The reaction O-H* + Hf(NMe2)4 → O-Hf(NMe2)3* + HNMe2 (Hf(NMe2)4 = tetrakis(dimethylamido)hafnium) at a full inhibitor layer of hexamethyldisilazane (bound by SiMe3(NHSiMe3) + H* → SiC3H9* + SiC3H11N; 2.5 per nm²) on amorphous HfO2 with 6.7 OH per nm² (1.19 nm² cell) was studied in optB88-vdW//r²SCAN+rVV10 (remark: not checked against measurements; a surface atom is drawn up, over an unknown barrier; one patch of a glass that a learned potential made), where its adsorbed-product state energy with respect to the isolated reactants equals -0.92 eV and its overall energy change of reaction from isolated reactants to isolated products equals -0.39 eV.